Calculated properties

Q: What does ωB97X-D3(BJ) give for gaseous WF5(NEtMe)⁻ (doublet, anion of: (ethylmethylamido)pentafluorotungsten)?
A: The highest Hirshfeld spin population among the fluorine atoms is 0.05 and the Hirshfeld spin on the ethylmethylamide ligand is 0.03.

Q: What does ωB97X-D3(BJ) give for gaseous WF4Cl (name: chlorotetrafluorotungsten)?
A: The highest Hirshfeld spin population among the fluorine atoms is 0.08 and the spin population (Hirshfeld) of the chlorine atom is 0.07.

Task: estimate the ωB97X-D3(BJ) result for gaseous SnF3Cl⁻ (doublet, anion of: chlorotrifluorotin).
Answer: highest Hirshfeld spin population among the fluorine atoms 0.14 and spin population (Hirshfeld) of the chlorine atom 0.24

Q: What does ωB97X-D3(BJ) give for gaseous NbF5(CO)⁻ (doublet, anion of: carbonylpentafluoroniobium)?
A: The highest Hirshfeld spin population among the fluorine atoms is 0.06 and the sum of Hirshfeld spin populations on C and O of the carbonyl ligand is 0.26.

Task: estimate the ωB97X-D3(BJ) result for gaseous SiF3(OiPr)⁻ (doublet, anion of: trifluoro(isopropoxy)silane) (remark: the ion is at best metastable).
Answer: highest Hirshfeld spin population among the fluorine atoms 0.11 and isopropoxide Hirshfeld spin population 0.05

Task: estimate the ωB97X-D3(BJ) result for gaseous C2F3Br⁻ (doublet, anion of: bromotrifluoroethylene).
Answer: highest Hirshfeld spin population among the fluorine atoms 0.06, minimum stockholder (Hirshfeld) spin population at an individual C atom 0.02, highest Hirshfeld spin population among the carbon atoms 0.49 and spin population (Hirshfeld) of the bromine atom 0.42

Q: What does ωB97X-D3(BJ) give for gaseous CF3CH=CHF⁻ (doublet, anion of: (E)-1,3,3,3-tetrafluoropropene) (remark: the ion is at best metastable)?
A: The highest Hirshfeld spin population among the fluorine atoms is 0.08, the min. Hirshfeld spin pop., single CH unit is 0.24, the maximum Hirshfeld spin on an individual CH fragment is 0.56 and the Hirshfeld spin population ρ$_s$ of the C center without bonds to H is 0.07.

Task: estimate the ωB97X-D3(BJ) result for gaseous SF4Cl (name: chlorotetrafluorosulfur).
Answer: highest Hirshfeld spin population among the fluorine atoms 0.10 and spin population (Hirshfeld) of the chlorine atom 0.34

Q: What does ωB97X-D3(BJ) give for gaseous CF3CHFCF3⁺ (doublet, cation of: 1,1,1,2,3,3,3-heptafluoropropane)?
A: The highest Hirshfeld spin population among the fluorine atoms is 0.13, the lowest Hirshfeld spin population on one C atom that bears no H is 0.03, the highest Hirshfeld spin population on one C atom that bears no H is 0.21 and the Hirshfeld spin population of the CH fragment is 0.34.

Task: estimate the ωB97X-D3(BJ) result for gaseous WF5(OSiMe3)⁻ (doublet, anion of: pentafluoro(trimethylsiloxo)tungsten).
Answer: highest Hirshfeld spin population among the fluorine atoms 0.06 and Hirshfeld spin population on the trimethylsiloxo ligand 0.00

Task: estimate the ωB97X-D3(BJ) result for gaseous (SiF3)2O⁻ (doublet, anion of: hexafluorodisiloxane) (remark: the ion is at best metastable).
Answer: highest Hirshfeld spin population among the fluorine atoms 0.11, minimum stockholder (Hirshfeld) spin population at an individual Si atom 0.07, highest Hirshfeld spin population among the silicon atoms 0.61 and spin population (Hirshfeld) of the oxygen atom 0.14

Task: estimate the ωB97X-D3(BJ) result for gaseous MoF5(NHMe)⁺ (doublet, cation of: pentafluoro(methylamido)molybdenum) (remark: the ion is at best metastable).
Answer: highest Hirshfeld spin population among the fluorine atoms 0.01 and Hirshfeld spin population on the methylamido ligand 0.95

Task: estimate the ωB97X-D3(BJ) result for gaseous MoF4Cl⁻ (triplet, anion of: chlorotetrafluoromolybdenum).
Answer: highest Hirshfeld spin population among the fluorine atoms 0.10 and spin population (Hirshfeld) of the chlorine atom 0.09

Q: What does ωB97X-D3(BJ) give for gaseous CF3OCF=CF2⁻ (doublet, anion of: perfluoro(methyl vinyl ether))?
A: The highest Hirshfeld spin population among the fluorine atoms is 0.07, the minimum stockholder (Hirshfeld) spin population at an individual C atom is 0.01, the highest Hirshfeld spin population among the carbon atoms is 0.49 and the spin population (Hirshfeld) of the oxygen atom is 0.03.